First-principles data

PdTeSe (P2$_1$/m), (010) surface plane, 5.9 Å thick film; r²SCAN; electronic density of states near the Fermi level (within about 0.2 eV) 0.435 states/eV per atom
RhPtGe (F-43m), (110) surface, 4.1 Å film; HSE06; calculated E$_g$ 0.0 eV
RuIr$_2$Co (P4/mmm); r²SCAN (remark: doubtful; without LO-TO splitting); ω$_{max}$(Γ) 263 cm-1
MoFe$_2$Al (Fm-3m); PET-OMat-S (machine-learned potential) (remark: not the ground state); formation enthalpy -0.2 eV atom⁻¹
Al23RhO36 (Cm); DD-RSH-CAM; calculated largest E$_g$ near the Fermi energy 7.794 eV; calculated energy gap between occupied and unoccupied states 7.794 eV
Lu$_4$AlGa$_3$C$_4$ (Cm); PET-MAD-S 1.6 (machine-learned potential); shear sound speed (polycrystalline) 3.191 km s⁻¹; elastic-constant Debye temperature T$_D$ 424.6 K
wolframite-type gallium niobate; HISS+SOC; calculated E$_g$ 5.6 eV
La$_2$Pd$_3$InGa$_4$ (C222), Al dopant on a Ga site (site 1 of 3), 1/12 substitution; HSE06; electronic density of states near the Fermi level (within about 0.4 eV) 0.468 states/eV per atom
BaAg$_2$ (P6/mmm), (11-20) surface plane, 12.0 Å thick film; HSE12; calculated E$_g$ 0.0 eV
GdH$_2$O$_2$Cl (P2$_1$/m); r²SCAN-L; maximum local spin moment 6.757 μ_B
VMo$_2$NbS$_8$ (Cm); PBEsol+DMFT; largest persistent d-electron local moment in the paramagnet 0.328 μ_B; maximum short-time (τ = 0) d-shell moment 1.812 μ_B
NaRhF6(001) (Fm-3m), 8.3 Å thin film; r²SCAN; net magnetic moment μ 0.2 μB/atom
Ga$_6$NP$_3$As$_2$ (Pm), neutral Ga-on-As antisite defect (site 1 of 2), 24-atom supercell, referenced to the pure elements; LDA (remark: doubtful: it includes the strain energy of another functional's geometry); E$_{form}$ 1.5 eV
Au$_2$Cu$_{13}$ (P-1), Li dopant on an Au site, 1/4 substitution; HSE06; substitution energy E$_{sub}$ -0.1 eV
SiCl2 (Pnma), neutral Si-on-Cl antisite (site 1 of 2), 24-atom cell; PBEsol+SOC; net μ$_{spin}$ per cell 1.004 μ_B; maximum local spin moment 0.250 μ_B; maximum absolute site-resolved orbital moment m$_{orb}$ 0.000 μ_B
CuAu-ordered copper aluminium diselenide, Zn dopant on a Cu site, 1/8 substitution; r²SCAN+D3(BJ); a 3.939 Å; lattice parameter c 5.523 Å; average of the 8 shortest interatomic distances from the doping site 2.683 Å; relative change in mean atomic volume 1.573 %
Cs2AuCdO (P21/m), (010) surface, 4.9 Å film; GGA-PBEsol; surface energy σ 0.2 J/m2
Ba2CdAsBi (Cmc21), (100) surface, 9.4 Å film; PBEsol+D3(BJ); electron affinity 3.0 eV
MgAgZn$_2$ (I-4m2), (100) surface plane, 6.1 Å thick film; GGA-PBEsol; electronic density of states near the Fermi level (within about 0.2 eV) 0.387 states/eV per atom
Hf$_2$CoGe$_2$ (P4/mbm); MACE-MPA-0 (machine-learned potential); incompressibility 148 GPa
ScGe2Sb3Te8 (Cm), sheet, 1 layer; SG4 (remark: doubtful); work function Φ 4.4 eV
IrSn$_2$ (Fm-3m), (311) surface plane, 7.7 Å thick film; HSEsol; work function Φ 4.7 eV
Mo$_3$IrPt$_2$ (P2/m), (100) surface plane, 9.7 Å thick film; r²SCAN+SOC; work function Φ 5.1 eV
Mg$_3$HgZn$_4$Te$_8$ (P3m1), In dopant on a Zn site (site 1 of 4), 1/12 substitution; optPBE-vdW; calculated energy gap between occupied and unoccupied states 0.000 eV